First-principles data

bare W(110), reaction SiH3(NiPr2) → SiH3* + NiPr2* (SiH3(NiPr2) = (diisopropylamino)silane) at a full inhibitor layer of butanethiol (bound by BuSH → C4H9* + S* + ½ H2; 2.7 per nm²), 1.48 nm² cell by r2SCAN+rVV10 (remark: an unconfirmed saddle; the inhibitors move aside, over an unknown barrier) => reacting Si···N separation at the transition state 2.56 Å, reacting Si···W separation at the transition state 2.43 Å, reacting N···W separation at the transition state 2.17 Å
amorphous Al₂O₃ surface with an OH density of 7.2 nm⁻², reaction O-[C4H12NSi]* + Mo(NtBu)2(NMe2)2 → O-Mo(NtBu)2(NMe2)* + [C4H12NSi]NMe2 (Mo(NtBu)2(NMe2)2 = bis(tert-butylimido)bis(dimethylamido)molybdenum) at a full inhibitor layer of bis(dimethylamino)dimethylsilane (bound by SiMe2(NMe2)2 + H* → SiC4H12N* + C2H7N; 1.8 per nm²), surface cell area 1.11 nm² by r2SCAN+rVV10 (remark: an unconfirmed saddle; one patch of a glass that a learned potential made; the slab has a lower form) => reacting Si···N separation at the transition state 1.83 Å, reacting Mo···O separation at the transition state 2.12 Å, reacting Si···O separation at the transition state 2.26 Å, reacting Mo···N separation at the transition state 2.30 Å
amorphous SiO2 with 4.1 OH per nm², reaction O-[C8H11O2Si]* + HfCp(NMe2)3 → O-Hf(C5H5)(NMe2)2* + [C8H11O2Si]NMe2 (HfCp(NMe2)3 = (cyclopentadienyl)tris(dimethylamido)hafnium) at a full inhibitor layer of trimethoxy(phenyl)silane (bound by SiPh(OMe)3 + H* → SiC8H11O2* + CH4O; 2.1 per nm²), less one molecule per cell,, 1.45 nm² cell by r2SCAN+rVV10 (remark: an unconfirmed saddle; one patch of a glass that a learned potential made; the reference layer relaxed to a lower form; the slab has a lower form) => reacting Si···N separation at the transition state 1.85 Å, reacting Hf···O separation at the transition state 2.31 Å, reacting Si···O separation at the transition state 2.22 Å, reacting Hf···N separation at the transition state 2.31 Å